compound; symmetry; case; theory; remark; result
tungsten mononitride; Pm-3m; W-site Co, chemical potentials bounded by the elemental phases or spontaneous vacancy formation, competing compounds not considered; RPBE on r2SCAN geometries; not checked against measurements; "solution energy of Co under W-rich conditions, relative to bulk Co 1.99 eV; solution energy of Co under N-rich conditions, relative to bulk Co 1.52 eV"
low-density amorphous SiO2; -; one CO molecule, min.-energy site, 1 cell, d(center–nearest atom) = 3.02 Å in pristine glass, min. contact d(C···O) = 3.00 Å; r2SCAN on r2SCAN+rVV10 geometries; "not checked against measurements; the glass is a bond-switching model"; incorporation energy E_inc (free-gas reference, negative means bound) -0.08 eV
interstitial Al in amorphous MgSiO3; -; net charge +3, Fermi energy at midgap, cell average over ground-state sites; HSE06 on r2SCAN geometries; "not checked against measurements; a learned potential made the glass"; solution energy relative to a free Al atom -6.61 eV
ruthenium monoaluminide; Pm-3m; Ru-site W; PBEsol on r2SCAN geometries; not checked against measurements; defect formation energy of dissolved W, chemical potentials fixed by bulk W and bulk Ru 1.45 eV
amorphous Si28B6P4O75 (BPSG, 3 B : 2 P : 14 Si); -; one triplet O2 molecule, guest in the most stable position of one cell, its centre 2.84 Å from the nearest atom of the empty glass, nearest guest–host pair O–O at 2.87 Å; r2SCAN on r2SCAN+rVV10 geometries; "not checked against measurements; the glass is a bond-switching model; the search can miss sites where the gas takes an electron or reacts"; incorporation energy E_inc (free-gas reference, negative means bound) -0.03 eV
interstitial Ir in amorphous HfSiO4; -; net charge +1, Fermi energy at midgap, cell average over ground-state sites; PBEsol on r2SCAN geometries; "not checked against measurements; a learned potential made the glass"; "solution energy referenced to bulk Ir 3.61 eV; solution energy relative to a free Ir atom -4.76 eV"
tantalum disilicide; P6_222; Si-site Na, chemical potentials bounded by the elemental phases or spontaneous vacancy formation, competing compounds not considered; RPBE on r2SCAN geometries; not checked against measurements; "solution energy of Na under Ta-rich conditions, relative to bulk Na 2.46 eV; solution energy of Na under Si-rich conditions, relative to bulk Na 3.12 eV"
nickel monoaluminide; Pm-3m; carbon trapped by the aluminum vacancy, C next to 5 Ni and 1 Al, host Ni displaced off the lattice sites, including the vacancy's formation, C taken from CH4 with release of H2, removed Al referred to the pure element; PBEsol on rescaled r2SCAN geometries; not checked against measurements; "dissolution energy neglecting zero-point vibrations 5.20 eV; ZPE-corrected solution energy (ZPE from r2SCAN) 4.66 eV"
extra In atom in porous organosilicate glass (SiCOH) with two methyl groups to three Si; -; net charge +2, Fermi energy at midgap, cell average over ground-state sites; r2SCAN+rVV10 on r2SCAN geometries; "not checked against measurements; the glass is a bond-switching model"; "solution energy referenced to bulk In 4.54 eV; solution energy relative to a free In atom 1.90 eV"
scandium trialuminide; Pm-3m; Sc-site Ta; PBEsol on r2SCAN geometries; not checked against measurements; defect formation energy of dissolved Ta, chemical potentials fixed by bulk Ta and bulk Sc 1.14 eV
titanium aluminum nitride (Ti2AlN); P6_3/mmc; hydrogen trapped by the titanium vacancy, H coordinated by 1 Al and 2 Ti, vacancy formation energy included, H referenced to H2 gas and removed Ti to elemental Ti; RPBE on rescaled r2SCAN geometries; not checked against measurements; "dissolution energy neglecting zero-point vibrations 3.10 eV; ZPE-corrected solution energy (ZPE from r2SCAN) 3.19 eV"
an extra Cd atom in organosilicate glass (SiCOH) with two methyl groups to three Si; -; charge +2, Fermi level at mid-gap, mean over cells' lowest sites; PBEsol on r2SCAN geometries; "not checked against measurements; the glass is a bond-switching model"; "solution energy referenced to bulk Cd 3.63 eV; solution energy relative to a free Cd atom 2.43 eV"
hydrogen-free a-SiOC containing 9 at.% carbon (Si42C10O64 cell); -; one HCl molecule, min.-energy site, 1 cell, d(center–nearest atom) = 3.29 Å in pristine glass, min. contact d(H···O) = 2.17 Å; rev-vdW-DF2 on r2SCAN+rVV10 geometries; "not checked against measurements; the glass is a bond-switching model; for the intact gas, which may also react with the glass"; incorporation energy E_inc (free-gas reference, negative means bound) -0.48 eV
titanium disilicide; Fddd; Si-site Li, chemical potentials bounded by the elemental phases or spontaneous vacancy formation, competing compounds not considered; optB86b-vdW on r2SCAN geometries; not checked against measurements; "solution energy of Li under Ti-rich conditions, relative to bulk Li 0.67 eV; solution energy of Li under Si-rich conditions, relative to bulk Li 1.49 eV"
non-crystalline Si4O5N2; -; one H2 molecule, min.-energy site, 1 cell, d(center–nearest atom) = 2.83 Å in pristine glass, min. contact d(H···O) = 2.67 Å; rev-vdW-DF2 on r2SCAN+rVV10 geometries; "not checked against measurements; a learned potential made the glass"; incorporation energy E_inc (free-gas reference, negative means bound) -0.11 eV
interstitial Ge in amorphous Si3N4; -; net charge +4, Fermi energy at midgap, cell average over ground-state sites; r2SCAN+rVV10 on r2SCAN geometries; "not checked against measurements; a learned potential made the glass; the guest binds to a flaw of the glass in some cells"; "solution energy referenced to bulk Ge 6.86 eV; solution energy relative to a free Ge atom 2.80 eV"
IrO2; P42/mnm; Cu on Ir's site, rich limits set by the pure elements or spontaneous vacancies, ignoring other compounds; RPBE on r2SCAN geometries; "not checked against measurements; a structure wasn't relaxed in its final electronic state"; "solution energy of Cu under Ir-rich conditions, relative to bulk Cu 0.68 eV; solution energy of Cu under O-rich conditions, relative to bulk Cu -1.15 eV"
non-crystalline Ta2O5; -; one H2 molecule, min.-energy site, 1 cell, d(center–nearest atom) = 2.4 Å in pristine glass, min. contact d(H···O) = 2.21 Å; rev-vdW-DF2 on r2SCAN+rVV10 geometries; "not checked against measurements; a learned potential made the glass"; incorporation energy E_inc (free-gas reference, negative means bound) 0.08 eV
single Ru impurity in hydrogenated a-SiC with 42% H; -; for q = 0, averaged over cells with only the lowest-energy site of each counted; PBEsol on r2SCAN geometries; "not checked against measurements; the glass is a bond-switching model"; "solution energy referenced to bulk Ru 0.94 eV; solution energy relative to a free Ru atom -6.82 eV"
organosilicate glass (SiCOH) with one methyl group to each Si (modelled as Si22C22O33H66); -; one H2O molecule, at one cell's lowest site, centred 2.51 Å from the nearest atom of the undisturbed glass, closest contact H to O 2.07 Å; rev-vdW-DF2 on r2SCAN+rVV10 geometries; "not checked against measurements; the glass is a bond-switching model"; incorporation energy E_inc (free-gas reference, negative means bound) -0.53 eV
hydrogenated amorphous carbon with 36 atomic percent hydrogen (simulated as C96H54); -; one Xe atom, min.-energy site, 1 cell, d(center–nearest atom) = 2.36 Å in pristine glass, min. contact d(Xe···H) = 2.67 Å; PBE0-D3(BJ) on r2SCAN+rVV10 geometries; "not checked against measurements; the glass is a bond-switching model"; incorporation energy E_inc (free-gas reference, negative means bound) 0.43 eV
interstitial Na in amorphous Al3O3N; -; net charge +1, Fermi energy at midgap, cell average over ground-state sites; HSE06 on r2SCAN geometries; "not checked against measurements; a learned potential made the glass; the glass settled further in some cells"; solution energy relative to a free Na atom -2.07 eV
titanium tantalum nitride (TiTaN2); I4_1/amd; Ta-site Ru, ordered alloy; optB86b-vdW on r2SCAN geometries; not checked against measurements; defect formation energy of dissolved Ru, chemical potentials fixed by bulk Ru and bulk Ta 3.47 eV
interstitial Al in amorphous Nb2O5; -; net charge +3, Fermi energy at midgap, cell average over ground-state sites; HSE06 on r2SCAN geometries; "not checked against measurements; a learned potential made the glass"; solution energy relative to a free Al atom -10.68 eV